[PBE+D3(BJ)] InLiH₂F₂ [R3m, rhombohedral]: direction-averaged hole mass mh (harmonic mean) = 0.850 m0